Task: estimate the r2SCAN+U result for a random alloy of V0.5Ga1.5O3 [R-3c].
Answer: ΔEf -2.2 eV/atom

Q: What does r2SCAN meta-GGA give for a random alloy of Hf2Si0.75Ni0.25 [I4/mcm]?
A: The ΔEf is -0.6 eV/atom.

Q: What does r2SCAN meta-GGA give for Ni3Tl2S2 [R-3m]?
A: The ΔEf is -0.3 eV/atom.

Q: What does r2SCAN meta-GGA give for cubic perovskite CsHgF3 [Pm-3m]?
A: The ΔEf is -2.2 eV/atom.